Compound  Symmetry  Case  Functional  Mean distance to the nearest neighbour [Å]  Mean distance from the As site to its 3 nearest neighbours [Å]
BaSrGe4As4  P2/m, monoclinic  on the lattice of BaSrGe4P4  r2SCAN+rVV10  2.657  2.554